Simulation summary

r2SCAN meta-GGA predicts that ScSbGa2O6 [Pcc2] has a Γ-point frequency of the computational cell's topmost phonon branch of 738.6 cm⁻¹.
DFT (PBEsol) gives tetragonal KCd₂InTe₄ [I4̄2m] a Γ-point frequency of the computational cell's topmost phonon branch of 171.2 cm⁻¹.
r2SCAN meta-GGA gives orthorhombic Li₂BeS₂ [Ibam] a Γ-point frequency of the computational cell's topmost phonon branch of 601.6 cm⁻¹.
HSE06 hybrid DFT gives monoclinic Sc₂CuAgSe₄ [Cm] a Γ-point frequency of the computational cell's topmost phonon branch of 282.3 cm⁻¹ and a mixing enthalpy with respect to C2/m ScCuSe₂ and C2/m ScAgSe₂ of 22.25 meV atom⁻¹.
HSE06 hybrid DFT predicts that triclinic SrAl₂Ga₂S₇ [P1̄] has a Γ-point frequency of the computational cell's topmost phonon branch of 511.7 cm⁻¹ and a mixing enthalpy with respect to C2/c SrGa₄S₇ and C2/c SrAl₄S₇ of 1.604 meV atom⁻¹.
PET-OMat-S (machine-learned potential) predicts that tetragonal BaMnFeP₂ [I4̄m2] has a Γ-point frequency of the computational cell's topmost phonon branch of 377.3 cm⁻¹.
PET-OMAD-S (machine-learned potential) gives tetragonal ordered InAs₀.₅P₀.₅ [P4/mmm] a Γ-point frequency of the computational cell's topmost phonon branch of 218.6 cm⁻¹ and a mixing enthalpy with respect to Fm3̄m InP and Fm3̄m InAs of 14.43 meV atom⁻¹.
SevenNet-l3i5+D3(BJ) (machine-learned potential) predicts that monoclinic LiTeO₃F [C2/m] (remark: doubtful: it relaxed to a cell whose proportions differ from the given one's by over 8%) has a Γ-point frequency of the computational cell's topmost phonon branch of 846.3 cm⁻¹.
PET-OMAD-S (machine-learned potential) predicts that Hf3ZrPb8 [Cm] has a Γ-point frequency of the computational cell's topmost phonon branch of 142.4 cm⁻¹ and a mixing enthalpy with respect to Cmcm ZrPb₂ and Cmcm HfPb₂ of 0.531 meV atom⁻¹.
PET-MAD-S 1.6 (machine-learned potential) predicts that tetragonal Ag₂CuAuSb₂ [P4̄m2] has a Γ-point frequency of the computational cell's topmost phonon branch of 163.1 cm⁻¹ and a mixing enthalpy with respect to P4/nmm AgCuSb and P4/nmm AgAuSb of 21.00 meV atom⁻¹.
r2SCAN meta-GGA gives triclinic Ba₂SnPb₃O₆ [P1] a Γ-point frequency of the computational cell's topmost phonon branch of 566.3 cm⁻¹ and a mixing enthalpy with respect to C2/c BaSn₂O₃ and C2/c BaPb₂O₃ of -4.619 meV atom⁻¹.
MACE-MPA-0+D3(BJ) (machine-learned potential) predicts that tetragonal LuNbO₄ [P4/nbm] has a Γ-point frequency of the computational cell's topmost phonon branch of 773.9 cm⁻¹.
EAM (force field) predicts that monoclinic TiTa₂W [C2] has a Γ-point frequency of the computational cell's topmost phonon branch of 258.9 cm⁻¹ and a mixing enthalpy with respect to Immm TiW₃ and Immm TiTa₃ of -12.93 meV atom⁻¹.
PET-OMat-S (machine-learned potential) gives triclinic ScAu₄Zn [P1̄] a Γ-point frequency of the computational cell's topmost phonon branch of 231.8 cm⁻¹.
DFT (PBEsol) gives monoclinic AsNO [Cc] a Γ-point frequency of the computational cell's topmost phonon branch of 972.2 cm⁻¹.
HSE06 hybrid DFT gives monoclinic MgLaAgP₂ [Cm] a Γ-point frequency of the computational cell's topmost phonon branch of 303.7 cm⁻¹.
PET-OMAD-S (machine-learned potential) gives monoclinic La₃PSeS [C2] a Γ-point frequency of the computational cell's topmost phonon branch of 257.7 cm⁻¹ and a mixing enthalpy with respect to Immm La₃PSe₂ and Immm La₃PS₂ of 0.840 meV atom⁻¹.
rVV10 predicts that monoclinic Al₂HfN₂ [C2/m] (remark: doubtful: the k-mesh, or the interpolation on it, may be too coarse) has a Γ-point frequency of the computational cell's topmost phonon branch of 593.2 cm⁻¹.
DFT (PBEsol) gives tetragonal CsNaMg₂As₂ [P4mm] a Γ-point frequency of the computational cell's topmost phonon branch of 341.5 cm⁻¹.
PET-OMat-S (machine-learned potential) predicts that TiRuIrAl [F-43m] has a Γ-point frequency of the computational cell's topmost phonon branch of 350.9 cm⁻¹.
DFT (PBEsol) gives tetragonal NiPdIn₄ [P4/mmm] a Γ-point frequency of the computational cell's topmost phonon branch of 188.4 cm⁻¹ and a mixing enthalpy with respect to Fm3̄m PdIn₂ and Fm3̄m NiIn₂ of 2.311 meV atom⁻¹.
HSE06 hybrid DFT gives CsO4I [I41/amd] a Γ-point frequency of the computational cell's topmost phonon branch of 893.0 cm⁻¹.
MACE-MPA-0 (machine-learned potential) gives orthorhombic Cr₈NiPd [Cmmm] a Γ-point frequency of the computational cell's topmost phonon branch of 282.7 cm⁻¹.
MACE-MPA-0 (machine-learned potential) gives rhombohedral TaIrPtAl [R3m] (remark: doubtful: it relaxed to a cell whose proportions differ from the given one's by over 8%) a Γ-point frequency of the computational cell's topmost phonon branch of 315.7 cm⁻¹.